{"formula": "C7BrF4N", "sg": "Pna21, No. 33", "xc": "r2SCAN+D3(BJ)", "remark": "doubtful", "mh* (harmonic average over directions) [m₀]": 3.785}
{"formula": "MgCdZn2O4", "sg": "R3m, No. 160", "case": "(11-20) biaxial strain, ε∥ = +3%, ε⊥ = 0", "xc": "SCAN", "mh* (harmonic average over directions) [m₀]": 0.664}
{"formula": "lithium orthoniobate (Li3NbO4)", "sg": "P2/c, No. 13", "xc": "mBJ", "remark": "doubtful", "mh* (harmonic average over directions) [m₀]": 2.246}
{"formula": "GeSeS", "sg": "P2/m, No. 10", "case": "lattice parameters set to PbSeS values", "xc": "PBEsol", "remark": "doubtful: the gap is so narrow that the bands may be inverted", "mh* (harmonic average over directions) [m₀]": 0.127}
{"formula": "SnBr4", "sg": "C2/c", "case": "at 8 GPa", "xc": "rVV10", "mh* (harmonic average over directions) [m₀]": 0.481}
{"formula": "Au2Bi2O2SSe", "sg": "P4mm, No. 99", "xc": "r2SCAN+D3(BJ)", "mh* (harmonic average over directions) [m₀]": 0.349}
{"formula": "In3AlGaP2As3", "sg": "Pm, No. 6", "case": "uniaxial strain ε = -2.4% along [001]", "xc": "r²SCAN", "mh* (harmonic average over directions) [m₀]": 0.170, "E_strain [meV per atom]": 5.241, "uniaxial normal stress (compression negative) [GPa]": -2.784}
{"formula": "C2H4N2NiO4", "sg": "P21/c, No. 14", "xc": "N12", "remark": "not the ground state", "mh* (harmonic average over directions) [m₀]": 5.851, "maximum atom-resolved spin moment [μB]": 1.513}
{"formula": "Hf2TiSiO8", "sg": "P2/m, No. 10", "xc": "MS1", "mh* (harmonic average over directions) [m₀]": 1.889}
{"formula": "Mg4Sn3GeAs8", "sg": "P1, No. 1", "case": "+2% axial strain along [001] at fixed cross-section", "xc": "PBEsol", "mh* (harmonic average over directions) [m₀]": 0.151, "E_strain [meV per atom]": 2.437, "uniaxial normal stress (compression negative) [GPa]": 1.567}
{"formula": "WSnO4", "sg": "Pnna, No. 52", "case": "under +4.5% shear between [001] and [100]", "xc": "r²SCAN", "mh* (harmonic average over directions) [m₀]": 1.655, "E_strain [meV per atom]": 2.830, "shear stress [GPa]": 1.508}
{"formula": "sodium yttrium oxide (NaYO2)", "sg": "R-3m, No. 166", "xc": "r²SCAN", "remark": "doubtful", "mh* (harmonic average over directions) [m₀]": 2.810}